At the r2SCAN+D3(BJ) level, a nanosheet of NbSn$_3$S$_8$ (No. 12) (1 layer) shows an E$_{form}$ of -0.64 eV atom⁻¹. According to DFT-PBEsol, Fe$_2$PtNi$_2$ (No. 99) (remark: doubtful) has an E$_{form}$ of -0.03 eV atom⁻¹. At the DFT (LDA) level, OsTlOCl4 (C2/m) shows an E$_{form}$ of -1.07 eV atom⁻¹. According to PET-OMAD-S (machine-learned potential), TiWSi (No. 62) has an E$_{form}$ of -0.59 eV atom⁻¹. At the DFT (LDA) level, Sc$_2$PdGa$_3$ (No. 194) (remark: doubtful: it includes the strain energy of another functional's geometry) shows an E$_{form}$ of -0.74 eV atom⁻¹. According to DFT-HSE06, SnHfSi2O7 (C2) has an E$_{form}$ of -2.74 eV atom⁻¹. At the DFT-HSE06 level, KBaSb (P63/mmc) (remark: doubtful: it includes the strain energy of another functional's geometry) shows an E$_{form}$ of -0.93 eV atom⁻¹. According to optB88-vdW, a nanosheet of WReSe$_2$S$_2$ has an E$_{form}$ of -0.44 eV atom⁻¹. At the PET-OMat-S+D3(BJ) (machine-learned potential) level, InAlSb$_2$ (No. 160) shows an E$_{form}$ of -0.03 eV atom⁻¹. According to DFT-r2SCAN, α-PbO2-type GeO$_2$ (No. 60) has an E$_{form}$ of -1.78 eV atom⁻¹. Experiment gives GeO2 (phase not stated) a formation enthalpy of -538 kJ/mol (298 K). At the r2SCAN+D3(BJ) level, a nanosheet of BiSbTe$_3$ (No. 160) (1 layer) shows an E$_{form}$ of -0.13 eV atom⁻¹. According to DFT-r2SCAN, Ti$_2$ZrMoTe$_8$ (No. 10) (remark: not the ground state; doubtful: it includes the strain energy of another functional's geometry) has an E$_{form}$ of -0.70 eV atom⁻¹. At the SevenNet-l3i5 (machine-learned potential) level, AlNiTe$_2$Br$_2$ (No. 2) (remark: doubtful: it includes the strain energy of another functional's geometry) shows an E$_{form}$ of -0.49 eV atom⁻¹. According to PET-MAD-S 1.6 (machine-learned potential), Ba$_3$Se$_2$Po (No. 164) has an E$_{form}$ of -2.24 eV atom⁻¹. According to DFT-HSE06, SrIn$_5$ (No. 191) (remark: doubtful: it includes the strain energy of another functional's geometry) has an E$_{form}$ of -0.26 eV atom⁻¹. At the DFT-r2SCAN level, VCrCl$_4$I$_2$ (No. 12) (remark: not the ground state; doubtful: it includes the strain energy of another functional's geometry) shows an E$_{form}$ of -1.29 eV atom⁻¹. At the DFT-PBEsol level, In$_2$SnSe (No. 122) shows an E$_{form}$ of -0.18 eV atom⁻¹. At the DFT-r2SCAN level, PdGa$_3$ (No. 63) shows an E$_{form}$ of -0.32 eV atom⁻¹. At the SevenNet-0 (machine-learned potential) level, In$_3$Ga$_5$N$_4$As$_4$ (No. 156) shows an E$_{form}$ of 0.04 eV atom⁻¹. According to SCAN, HgAlGaTe$_2$Se$_2$ (No. 1) (remark: doubtful: it includes the strain energy of another functional's geometry) has an E$_{form}$ of -0.52 eV atom⁻¹. According to DFT-PBEsol, Nb5MoN6 (P-31m) has an E$_{form}$ of -1.10 eV atom⁻¹. According to PET-MAD-S 1.6 (machine-learned potential), Sc$_6$As$_2$PSb$_2$Bi (No. 12) has an E$_{form}$ of -1.32 eV atom⁻¹. According to DFT-r2SCAN, PtNi$_6$ (No. 148) has an E$_{form}$ of -0.04 eV atom⁻¹. According to r2SCAN+rVV10, Ru$_2$Co$_2$NiAl$_5$ (No. 38) (remark: doubtful: it includes the strain energy of another functional's geometry) has an E$_{form}$ of -0.65 eV atom⁻¹.